* ordered HgIn0.5Al0.5Br2 (space group Cm): HSE06 computed lowest direct bandgap 1.703 eV